{"compound": "single fluorine atom substituted into the rhodium lattice 1.8 Å beneath the (100) face", "method": "rev-vdW-DF2", "remark": "this method missed its lab check on pure metals; metastable, as the impurity lies over 1 eV lower away from the site", "substitution energy (F taken from gaseous HF minus ½ H2, Rh returned to solid Rh) [eV]": 3.74, "segregation energy (from the like site 3.7 Å deep, negative if this site is favored) [eV]": 0.08}
{"compound": "a shorted capacitor of wurtzite Al0.67Sc0.33N (0001) between Al(111) electrodes", "system": "8 cation planes thick, ordered alloy with zigzag chains of the rarer cation, fcc Al strained to fit the film, abrupt single-domain model", "method": "r²SCAN+rVV10", "remark": "not checked against measurements; an electrode reconstructed", "out-of-plane electric field in the film (negative if it opposes the polarization) [MV/cm]": 0.9}
{"compound": "bare (100) facet of TiN", "system": "etch step HBr(g) → Br (on 1 Ti) + H (on 1 N) (HBr splitting its H-Br bond, starting over Ti and N), 1.16 nm² cell", "method": "r²SCAN+rVV10", "remark": "not checked against measurements; its electronic state is in doubt", "reaction energy (from the separated reactants to the product) [eV]": -1.58}
{"compound": "a-InZnO (In:Zn = 1:3)", "system": "Zn atom (bonded to 4 O; 3.59 Å from the defect) at an O vacancy (charge +2; the missing O was bonded to 4 Zn; nearest metals Zn at 2.4 Å, Zn at 2.5 Å, Zn at 2.6 Å, Zn at 2.6 Å and Zn at 3.3 Å)", "method": "DFT (r2SCAN)", "remark": "not checked against measurements; a learned potential made the glass; includes a lasting rearrangement of the glass; without the cell's charged background, about 0.2 eV higher per unit of positive charge; with the core hole its sign may differ", "initial-state Zn 1s binding-energy shift (relative to its element's mean in the defect-free film) [eV]": -0.14, "initial-state Zn 1s binding-energy shift (relative to the same atom without the defect) [eV]": -0.44}